First-principles data

r2SCAN+rVV10 run on ScInGe2Sb2Te8 [R3m] (remark: doubtful: it includes the strain energy of another functional's geometry) finished: mixing energy relative to ScGeSbTe4 and InGeSbTe4 in the R3m structure = 0.538 meV/atom